First-principles data

PBE+D3(BJ) predicts that an ultrathin sheet of Ga2TeSe (2L, parallel, top-layer Se over bottom-layer Te) (remark: doubtful) has an IP of 4.74 eV.
BLYP predicts that Ti4CoNiCu2 (P4mm, #99) (1:1 superlattice) has a DOS within ~0.4 eV of EF of 0.947 states/eV per atom, a near-EF spin polarization of -16.38 % and a maximum spin magnetic moment on a single atom of 0.980 μB.